DFT results

Task: estimate the r²SCAN+rVV10 result for P63/mcm Y5Si3(10-10) on Pbam Ca2SnO4(010).
Answer: closest atomic contact across the interface 2.07 Å and interfacial dipole -1.05 eV

Task: estimate the r²SCAN with HSE06 band edges result for a Mg/4H-SiC(000-1) Schottky contact (remark: this method failed its lab check).
Answer: Schottky barrier Φn 1.09 eV and Schottky barrier Φp 2.05 eV
When Mg on SiC (6H) is measured, the Schottky barrier for electrons is 0.3 eV ((0001) face, n-type, Si-face, as-deposited contact).

Task: estimate the r²SCAN+rVV10 with HSE06 band edges result for P-3m1 La2O3(0001) on P63mc CdSe(11-20).
Answer: VBM of La2O3 relative to CdSe -1.09 eV and CBM of La2O3 relative to CdSe 2.73 eV

Q: What does r²SCAN give for O in place of P at the interface of TiN(001) on InP(001) (0.72×10¹⁴ per cm²) (remark: a nearly equal site gives another shift; the reference site may not be converged; an idealized interface; this method failed its lab check on Si and Ge)?
A: The segregation energy E_seg from the InP interior is -1.54 eV.

Q: What does r²SCAN give for the crystalline Ti3VN4/amorphous HfO2 interface, interfacial oxygen 7 nm⁻² (remark: a learned potential made the glass)?
A: The vacuum WF of the gate electrode with the dielectric removed is 6.600 eV.

Q: What does r²SCAN+rVV10 give for the WSe2/Cu2WS4 vdW heterojunction?
A: The interlayer adhesion energy is 14.46 meV/Å², the vertical distance between the layers is 3.354 Å and the interfacial dipole is -0.049 eV.

Task: estimate the r²SCAN+rVV10 result for the WTeSe/ZrSe2 vdW heterojunction.
Answer: interlayer adhesion energy 15.67 meV/Å², vertical distance between the layers 3.441 Å and interfacial dipole -0.105 eV

Q: What does r²SCAN+rVV10 give for a Cu15Si4(110) (I-43d)/ScF3(110) (Pm-3m) stack (remark: this method failed a lab check: work of separation)?
A: The W_sep is 0.49 J/m^2.

Task: estimate the r²SCAN+rVV10 result for a CaF2(111) (Fm-3m)/Ni(111) (Fm-3m) stack (remark: an idealized interface; this method failed its lab check).
Answer: ion-clamped inverse interfacial capacitance Ci⁻¹ 0.3 m²/F and EOT increase with ions held fixed 0.1 Å

Q: What does r²SCAN+rVV10 give for the InP(110) (F-43m)/GaAs(110) (F-43m) heterojunction?
A: The VBM of InP relative to GaAs is -0.30 eV.

Task: estimate the r²SCAN with hybrid band edges result for amorphous Hf0.6Ta0.4O2.2 on 4H-SiC (remark: a learned potential made the glass).
Answer: valence-edge offset (hole barrier) 2.167 eV

Q: What does r²SCAN with HSE06 band edges give for the crystalline RuTi/amorphous Al2O3 interface, interfacial oxygen 4.5 nm⁻² (remark: a learned potential made the glass; doubtful)?
A: The Schottky barrier Φp is 4.264 eV.